Calculated properties

r2SCAN+rVV10 on rev-vdW-DF2 geometries gives an ordered monolayer of the carboxylic acid C7H6O2 (R-COOH → RCOO* + H*, R = phenyl, H* on a surface anion) on pristine m-HfO<sub>2</sub>(001) (2.53 molecules per nm², 2 per cell) (remark: this kind of calculation missed its lab check; such changes were mostly too negative; includes a rearrangement of the surface) a change in work function after coating, taken as the vacuum-level step with band bending neglected of -2.04 eV.

PBEsol (partly with r2SCAN force constants) + T-matrix and Boltzmann transport predicts that a Fe<sub>Al</sub> center in wurtzite aluminium nitride (P6<sub>3</sub>mc) (neutral, 5 unpaired electrons, averaged over directions) (remark: the same calculation in r2SCAN missed its lab check; leaves out scattering by the defect's spin or reorientation) has a κ<sub>L</sub> at 300 K with 1 × 10¹⁷ defects/cm³ of 312 W/m·K, a k<sub>L</sub> (300 K, defect conc. 1e18 cm⁻³) of 308 W/m·K, a lattice thermal conductivity κ<sub>l</sub> (300 K, 1e19 defects/cm³) of 279 W/m·K, a κ<sub>L</sub> at 300 K with 1 × 10²⁰ defects/cm³ of 178 W/m·K and a 300 K lattice thermal conductivity at a defect density of 1E21 cm-3 of 72.8 W/m·K.

r2SCAN-D4//ωB97X-D3(BJ) gives the gas-phase dissociative ionization e⁻ + IrMeCl3 → IrCl3 + CH3⁺ + 2 e⁻ (remark: not checked against measurements) a 0 K thermochemical threshold energy of 12.34 eV.

r2SCAN-D4//ωB97X-D3(BJ) gives the gas-phase dissociative ionization e⁻ + NiOI → NiO⁺ + I + 2 e⁻ (remark: not checked against measurements) a 0 K thermochemical threshold energy of 11.84 eV.

PBEsol predicts that Au on C's site in C (Fd-3m) (neutral, 3 unpaired electrons) (remark: from a small supercell, whose images affect the defect strongly) has an Au–C interatomic distance (4 closest C neighbours) of 1.89 angstrom and an Au–C bond-stretching force constant (4 nearest C neighbours) of 25.1 eV/Å².

ωB97X-D3(BJ) predicts that gaseous IrCl(PF3)2⁻ (doublet, anion of: chlorobis(trifluorophosphine)iridium) has a ZPE of 0.590 eV.

RPBE+D4 gives S substituting for Al at the coincidence interface of Al3Sc(111) with two sheets of graphene (one solute atom per 0.87 nm², matched at 3:16 surface cells, rotated by 30°, graphene strained by 1.8% and 1.8%) (remark: the same calculation in r2SCAN missed its lab check; an idealized interface, with no sites tried inside the graphene) a free-surface minus interface segregation energy per solute atom (Rice-Wang, negative = embrittling), with the solute on the Al<sub>3</sub>Sc fracture surface of 0.03 eV.

DD-r2SCAN gives a Rh<sub>Ga</sub> center in beta-gallium sesquioxide (C2/m) (in its lowest form at each charge) (remark: the supercell may bias an open shell's anisotropy; not checked against measurements) a dΔE_f/dε for (001) in-plane biaxial strain (positive in tension), q = +2, ε<sub>F</sub> = 0 at the VBM of -8 meV/% and a slope of defect formation energy vs. tensile strain, uniaxial stress along [100], charge +2, Fermi level at the valence band edge of 19 meV/%.

PBE0-D3(BJ)//ωB97X-D3(BJ) predicts that the gas-phase reaction MoH2Cp2 + C6H5OH → MoH(OC6H5)Cp2 + H2 (second reactant: a molecular model of a phenolic hydroxyl; surface modeled: an oxidised carbon mask, or a resist) (remark: not checked against measurements) has a ΔH<sub>rxn</sub> at 298 K of 11.3 kJ mol⁻¹.

rev-vdW-DF2 gives CH<sub>3</sub>CHNCH<sub>3</sub> adsorbed on the Al/Ni-terminated NiAl(110) surface a change in zero-point vibrational energy (ZPVE) upon adsorption of 0.05 eV, a net charge of the adsorbed species by Bader analysis of -0.11 e, an adsorbate-induced work function change, one adsorbate per 0.94 nm² of -1.57 eV and a highest adsorbate normal-mode frequency (harmonic approximation) of 3043 cm-1.

rev-vdW-DF2 on r2SCAN+rVV10 geometries gives the reaction Si-O + HBr → Si-Br + H-O of one molecule with one Si-O bond in methyl-terminated OSG (SiCOH) with Me/Si = 1.0 (Si<sub>22</sub>C<sub>22</sub>O<sub>33</sub>H<sub>66</sub> cell) (lowest found in a search over such bonds) (remark: the same calculation in r2SCAN+rVV10 missed its lab check on reaction energies; the glass is a bond-switching model) an energy of the product minus that of the free molecule plus the empty glass of -0.26 eV.

rev-vdW-DF2 on r2SCAN+rVV10 geometries gives isolated Mn atom on suspended pristine single-layer h-BN (remark: not checked against measurements; assumes that the spin changes freely) an energy barrier for passing through the monolayer from the landing site of 5.76 eV.